{"compound": "gaseous CH3F", "method": "PBE0-D3(BJ)", "dipole moment [D]": 1.78, "HOMO energy [eV]": -9.87, "calculated HOMO-LUMO gap [eV]": 9.78, "zero-point energy [kJ/mol]": 103.2, "standard entropy at 298 K [J/(mol K)]": 223}
{"compound": "α-cristobalite SiO₂(101) terminated by 4.9 non-geminal single silanol groups per nm²", "system": "reaction La-O-H* + HfCl4 → La-O-HfCl3* + HCl (next cycle's ligand exchange; following O-H* + LaCp3 → O-La(C5H5)2* + CpH and then O-La(C5H5)2* + H2O → O-La(C5H5)(OH)* + CpH and then O-La(C5H5)(OH)* + H2O → O-La(OH)2* + CpH; the grafted La is bonded to two O and two OH of the surface), surface supercell of 1.63 nm²", "method": "r2SCAN+rVV10", "remark": "not checked against measurements; the reference surface relaxed to a lower form", "adsorption energy before reaction (negative if bound) [eV]": -2.66, "reaction energy (from the separated reactants to the separated products, at the best site found) [eV]": -0.71}
{"compound": "[FeCl(OH)(H₂O)₄]⁺ in aqueous solution", "system": "octahedral, S = 5/2", "method": "ωB97M-V/SMD//B3LYP-D4 with no outer waters", "HOMO energy [eV]": -10.422, "LUMO energy (may be a diffuse state) [eV]": -1.283, "continuum solvation energy [kJ/mol]": -382.2, "dipole moment (about the center of mass) [D]": 14.13}
{"compound": "bare Mo(110) surface", "system": "C atom (in C8H13Pt; bonded to 3 C, and to Mo of the surface) of the adsorbed product of the step Pt(MeCp)Me3 → Pt(MeCp)Me2* + Me*, surface coverage 0.89 nm⁻²", "method": "PBEsol ΔSCF on r2SCAN+rVV10 geometries", "remark": "its lab check passed, but had no case like this; the product may have lower forms", "core-level C 1s binding energy (from the Fermi level, calibrated to one measured line) [eV]": 284.20}
{"compound": "unsupported 5-cation-layer slab model of the (112̄0) surface of α-Al₂O₃ (corundum, R3̄c)", "system": "orientation given in the axes of a 4.8 × 4.8 × 13.0 Å cell, both faces clean", "method": "r2SCAN+rVV10", "remark": "not checked against measurements", "effective coordination number in cation layer 1 (counted from the surface, mean of both faces)": 4.5, "effective coordination number in cation layer 2 (counted from the surface, mean of both faces)": 5.8, "effective coordination number in cation layer 3 (counted from the surface, mean of both faces)": 5.8}
{"compound": "gas-phase reaction TiCl(OMe)3 → Ti(OMe)3 + Cl", "method": "a collision-limit estimate on CCSD(T)//PBE0-D3(BJ)", "remark": "not checked against measurements", "log10 of an upper bound on the high-pressure rate constant in s⁻¹ (200 °C)": -27.1, "log10 of an upper bound on the high-pressure rate constant in s⁻¹ (300 °C)": -19.0, "log10 of an upper bound on the high-pressure rate constant in s⁻¹ (400 °C)": -13.4}
{"compound": "BHF₂ on W(110)", "method": "rev-vdW-DF2", "remark": "this method missed its lab check", "adsorption energy (negative if bound) [eV]": -1.22, "formation energy (against HF(g), BH3(g) and H2(g)) [eV]": -4.18}
{"compound": "interstitial oxygen in amorphous indium gallium zinc oxide (In:Ga:Zn = 1:3:6)", "system": "at a site where it rests at charge 0 as a peroxide ion, with O bonded to Zn at 1.92 Å, Zn at 1.95 Å, Zn at 2.24 Å, and O bonded to Zn at 1.98 Å, Zn at 2.10 Å, Fermi level at the conduction band minimum, against ½O2", "method": "hybrid DFT (HSE06)", "remark": "a learned potential made the glass; not checked against measurements, and a related check on crystals missed; one site in one model", "formation energy (charge 0) [eV]": 1.20}
{"compound": "CCH₂CH₂CCCH₂CHC(ads) → CCH₂CH₂C(ads) + CCH₂CHC(ads) on Ir(211)", "method": "RPBE//rev-vdW-DF2", "remark": "not checked against measurements", "reaction energy (each species adsorbed separately) [eV]": 0.00}
{"compound": "4H-SiC", "space_group": "P63mc", "system": "S on Si's site, in its lowest form at each charge", "method": "DD-r2SCAN", "remark": "the same atoms are lower as another defect; not checked against measurements", "transition level above valence band (+1/0) [eV]": 2.35, "pressure coefficient of the transition level's height above the valence band (+1/0) [meV/GPa]": 13, "pressure coefficient of the transition level's depth below the conduction band (+1/0) [meV/GPa]": -10, "measured": "SiC (4H, P63mc): defect level below the conduction band = 410 meV, or 0.41 eV (for S, donor, deeper level, assigned to cubic site, Hall effect)"}
{"compound": "Al_Ga with added F near the a-Al₂O₃/a-InGaZnO₄ interface", "system": "2.2 Å deep in a-InGaZnO₄, measured from interface 1", "method": "DFT (r2SCAN)", "remark": "one site in one model; one charge is only metastable; the glass itself may hold the carrier; an unsure charge correction; the same calculation in HSE06 missed its lab check", "transition level above valence band of amorphous InGaZnO4 (0/-1) [eV]": -0.10}
{"compound": "cubic Al₃Sc (scandium trialuminide)", "space_group": "#221", "system": "Ga atom occupying an Al lattice site (GaAl), rich conditions defined by equilibrium with the elemental solids or by vacancy formation energies falling to zero, other intermetallic or compound phases disregarded", "method": "optB86b-vdW on r2SCAN geometries", "remark": "not checked against measurements", "solution energy (Al-rich, Ga from bulk Ga) [eV]": -0.06, "solution energy (Sc-rich, Ga from bulk Ga) [eV]": -0.70}
{"compound": "V-doped polar orthorhombic (Pca2_1) ZrO₂ with V on 12.5% of the cation sites and compensating vacancies on 3.12% of the cation sites", "system": "0 GPa, Zr₂₇V₄O₆₄ quasirandom supercell, single configuration", "method": "r2SCAN+rVV10", "remark": "not checked against measurements; uncertain, as one strain is very soft", "Hill bulk modulus [GPa]": 172, "Hill shear modulus [GPa]": 75}
{"compound": "SiMe3(NMe2) adsorbed on Si(100)-(2×1), with one Cl on each dimer atom", "system": "associative (non-dissociative) adsorption at 0.85 nm⁻²", "method": "rev-vdW-DF2//r2SCAN+rVV10", "remark": "not checked against measurements", "adsorption energy (negative if bound) [eV]": -0.44}
{"compound": "C15 Al₂Sr", "system": "crystal structure from r2SCAN", "method": "PBEsol + Boltzmann transport with a constant relaxation time", "remark": "the same calculation in r2SCAN missed its lab check on Hall coefficients for a constant mean free path", "ordinary weak-field Hall coefficient at 295 K (negative if electron-like) [×10⁻¹⁰ m³/C]": 2.17}
{"compound": "gas-phase reaction Si3H8 → Si2H6 + SiH2", "method": "CCSD(T)//ωB97M-V", "remark": "the same calculation in ωB97M-V missed its lab check on main-group barriers; the saddle lies below the separated products", "activation enthalpy at 298 K (one step) [kJ/mol]": 176.4}
{"compound": "amorphous InGaZnO_x (In/Ga/Zn molar ratio 3/1/1)", "system": "O atom (neighbours Zn at 1.85 Å (which has 4 O), Zn at 1.93 Å (4 O), In at 2.12 Å (6 O); 2.59 Å from the defect) at interstitial H (charge 0; as H on metal; nearest metals Zn at 1.7 Å, In at 1.9 Å, In at 3.4 Å, In at 3.5 Å and Zn at 3.6 Å)", "method": "HSE06 on r2SCAN geometries", "remark": "a learned potential made the glass; the structure isn't a minimum in HSE06; this form is never the stable one in HSE06", "isotropic ¹⁷O hyperfine coupling [MHz]": -25.7, "principal ¹⁷O hyperfine value (smallest in size) [MHz]": -2.4, "principal ¹⁷O hyperfine value (middle in size) [MHz]": -2.7, "principal ¹⁷O hyperfine value (largest in size) [MHz]": -72.1}
{"compound": "manganese on the Al sublattice at the Σ3 (112)[11̄0] symmetric tilt grain boundary in NiAl with the CsCl structure", "system": "GB solute coverage = 1.24 atoms nm⁻²", "method": "PBEsol + Landauer transport", "remark": "the same calculation in r2SCAN missed its lab check on pure metals' clean boundaries; what a magnetic solute adds depends strongly on the functional; may not be converged", "specific resistance of one spin channel alone (spin up) [fΩ m²]": 0.635, "specific resistance of one spin channel alone (spin down) [fΩ m²]": 0.782}
{"compound": "hexagonal AlN (aluminum nitride)", "space_group": "#186", "system": "wurtzite-type, uniaxial tensile stress ∥ [21̄1̄0] added to a fixed isotropic tension of 2 GPa, cell otherwise relaxed, stress and strain taken from the prestressed state", "method": "DFT (r2SCAN)", "shortest Al-N distance (among the unstrained crystal's neighbours, at the highest stress) [Å]": 1.9, "longest Al-N distance (among the unstrained crystal's neighbours, at the highest stress) [Å]": 2.01}
{"compound": "gaseous NiCl2(py)", "system": "name: dichloro(pyridine)nickel", "method": "ωB97M-V//ωB97X-D3(BJ)", "remark": "not checked against measurements; a ground state's spin is unsure; spin-contaminated", "adiabatic ionization energy [eV]": 9.51}
{"compound": "Hf(NEtMe)4 adsorbed on β-Si3N4(0001) with 6.0 NH2 and 6.0 NH per nm²", "system": "associative (non-dissociative) adsorption at 0.67 nm⁻²", "method": "HSE06-D3//r2SCAN+rVV10", "remark": "not checked against measurements", "adsorption energy (negative if bound) [eV]": -0.95}
{"compound": "pristine Cu(111)", "system": "reaction Hf(NEtMe)4 → C12H31HfN4* + H* (by C-H scission; Hf(NEtMe)4 = tetrakis(ethylmethylamido)hafnium) at a full inhibitor layer of butylphosphonic acid (bound by BuPO3H2 → PC4H10O3* + ½ H2; 5.4 per nm²), supercell area 1.48 nm², p_gas = 10 Pa", "method": "transition-state theory on rev-vdW-DF2//r2SCAN+rVV10", "remark": "not checked against measurements; a surface atom is drawn up, over an unknown barrier; from a constrained structure, not a true saddle; the final products' energy is unknown; with estimated vibrations", "log10 of the net rate per site in s⁻¹, ignoring competing reactions (150 °C)": -42.5, "log10 of the net rate per site in s⁻¹, ignoring competing reactions (250 °C)": -35.2, "log10 of the net rate per site in s⁻¹, ignoring competing reactions (350 °C)": -30.2}
{"compound": "amorphous Ta₂O₅ with 4.7 OH per 100 Å² of surface", "system": "MoOF4 adsorbed, supercell area of 1.27 nm²", "method": "transition-state theory on rev-vdW-DF2//r2SCAN+rVV10", "remark": "not checked against measurements; includes a surface proton's move; one patch of a glass that a learned potential made; the slab has a lower form", "Arrhenius activation energy of molecular desorption (250 °C) [eV]": 1.47, "log10 of the rate constant of molecular desorption in s⁻¹ (150 °C)": 0.8, "log10 of the rate constant of molecular desorption in s⁻¹ (250 °C)": 4.1, "log10 of the rate constant of molecular desorption in s⁻¹ (350 °C)": 6.4, "log10 of the rate constant of molecular desorption in s⁻¹ (450 °C)": 8.0}
{"compound": "cubic TiC (titanium carbide)", "space_group": "#225", "system": "Au atom occupying a C lattice site (AuC)", "method": "DFT (r2SCAN)", "Bader charge of Au [e]": -0.82, "magnetic moment of Au [μB]": 0.0, "relaxation volume [Å³]": 17.5, "shortest Au-Ti distance [Å]": 2.44, "shortest Au-C distance [Å]": 3.07}